According to GGA-PBEsol, HfO2 in the tetragonal P42/nmc structure with Y replacing 3.12% of the cations and F replacing 1.56% of the anions (stress-free, one quasi-random Hf31YO63F cell) (remark: not checked against measurements) has an average high-frequency dielectric constant ε∞ of 5.12.

At the r²SCAN level, an O atom (bonded to 1 In and 2 Ga; 3.59 Å from the defect) at an O vacancy (charge 0; the missing O was bonded to 1 In, 1 Ga and 1 Zn; nearest metals Ga at 1.7 Å, Zn at 1.7 Å, In at 2.9 Å, Ga at 3.1 Å and Ga at 3.2 Å) in amorphous In-Ga-Zn oxide (In:Ga:Zn = 1:2:1) (remark: not checked against measurements; a learned potential made the glass; includes a lasting rearrangement of the glass; with the core hole its sign may differ) shows an initial-state contribution to the O 1s binding energy shift from the average over O atoms in the defect-free film of -0.04 eV and an O 1s binding energy shift in the initial-state approximation, relative to the same atom without the defect of -0.05 eV.

According to r²SCAN+rVV10, reconstructed hydroxylated tetragonal SrTiO3(001) with SrO termination, μ2-OH bridging two Sr plus lattice OH, after substitution of 5.0 OH/nm² by Cl (1.21 nm² cell) (remark: a rebuilt layer, which a real surface needn't reach) has a mean q_Bader(Sr) before modification, lifted surface Sr bonded to 4 added Cl atoms of 1.63 e, an average Bader charge after modification on lifted surface Sr bonded to 4 added Cl of 1.64 e, a ⟨d(Sr–O)⟩ before modification (unbroken back bonds, lifted surface Sr bound to 4 added Cl) of 2.532 Å and a mean intact Sr–O back-bond length after modification for a raised surface Sr atom bound to 4 added Cl of 2.416 Å.

According to r²SCAN with semicore states, an O atom (bonded to 3 In and 1 Ga at 2.00 to 2.36 Å) in amorphous In-Ga-Zn oxide (In:Ga:Zn = 10:1:1) (defect-free, quenched sample 6) (remark: such values missed their lab check; a learned potential made the glass) has an electric quadrupole coupling constant C_Q of the O-17 nucleus of 1.65 MHz.

According to RPBE + defect scattering theory, the O_i–V_Al complex in Al5Mo in R-3c (vacancy on the 18e Al site) (remark: not checked against measurements) has a Δρ0,avg/c in the dilute limit of 32.4 μΩ cm per at.%.

At the B2GP-PLYP-D3(BJ)//ωB97X-D3(BJ) level, the gas-phase ion-pair formation e⁻ + Ni(CO)(PH3) → Ni(PH3)⁻ (as loosely held pieces) + CO⁺ + e⁻ (remark: not checked against measurements; the double hybrid and the other functionals disagree) shows a thermochemical threshold Eth(0 K) of 17.34 eV.

According to optB88-vdW//rev-vdW-DF2, Ni(CH2CHCH2)Cp adsorbed on Ni-terminated δ-Ni2Si(100) (axes b < a < c) precovered with 3.8 Cl per nm² (1.05 nm² cell) (remark: the same calculation in rev-vdW-DF2 missed its lab check on clean surfaces) has a ΔE_form vs. gas-phase CpNi(CH2CHCH2) of -2.30 eV and a ΔE_ads relative to the clean surface (positive = weaker adsorption) of 0.81 eV.

At the harmonic transition-state theory on rev-vdW-DF2 level, the splitting of surface-bound SiH2I2 into adsorbed SiH2I and one iodine adatom on the silicon-terminated (111) face of NiSi2 precovered with 7.8 chlorine atoms per square nanometer (1.15 nm² cell) (remark: this method missed its lab check on clean surfaces' barriers; the barrier may be too high, as the path starts above the reactants' lowest state; the surface itself rearranges; the layer rearranges into a higher form than its reference, and a lower one may exist) shows a log10 of the rate constant of the forward reaction in s⁻¹ at 200 °C of -17.5, a log10 of the rate constant of the forward reaction in s⁻¹ at 300 °C of -12.4, a log10 of the rate constant of the forward reaction in s⁻¹ at 400 °C of -8.8 and a log10 of the reactive sticking probability at 300 °C, assuming no blocking by the layer of -26.7.

According to HSE06 on r²SCAN geometries, an In atom (bonded to 5 O and 1 H; to 6 O without the defect; 2.29 Å from the defect) at an O vacancy holding one H (charge +1; as H on metal; the missing O was bonded to 4 In; nearest metals In at 2.0 Å, In at 2.4 Å, In at 2.5 Å, In at 2.7 Å and Zn at 3.1 Å) in amorphous In-Zn oxide (In:Zn = 5:1) (remark: such values missed their lab check, which had only other elements; a learned potential made the glass) has an indium-115 quadrupolar coupling C_Q of 238 MHz.

According to binary-encounter-Bethe (BEB) theory on G0W0 levels//ωB97X-D3(BJ), gaseous CHClBrI (name: bromochloroiodomethane) (remark: not checked against measurements) has a position of the maximum in the electron ionisation cross-section of 62 eV.

At the HSE level, N interstitial close to the Si(001)/Si4O5N2 interface (1.5 Å into the Si from interface 2, bonded to 3 Si at charge +1, bonded to 2 Si at charge -1) (remark: one site in one model; includes a wider rearrangement of the stack; its rebonding leaves an atom further out short of a bond; this method missed its lab check) shows a 0/-1 trap level above the silicon valence band edge of 0.89 eV, an energy from the 0/-1 defect level up to the conduction band minimum of silicon of 0.23 eV, a (0/-1) charge transition level above the a-Si4O5N2 VBM of 3.10 eV and a trap level (0/-1) below EC of a-Si4O5N2 of 2.90 eV.

At the harmonic transition-state theory on r²SCAN+rVV10//rev-vdW-DF2 level, the reaction Al(CH3)2Cl* → Al(CH3)Cl* + CH3* on Al-terminated RuAl(100) precovered with 3.1 (Cp) per nm² (1.61 nm² cell) (remark: the same calculation in rev-vdW-DF2 missed its lab check on clean surfaces' barriers; the saddle has no imaginary mode on a rigid slab; may be too fast, as any rise to the separated fragments isn't counted) shows a log10 of the rate constant of the forward reaction in s⁻¹ at 200 °C of -5.2, a log10 of the rate constant of the forward reaction in s⁻¹ at 300 °C of -2.4 and a log10 of the rate constant of the forward reaction in s⁻¹ at 400 °C of -0.3.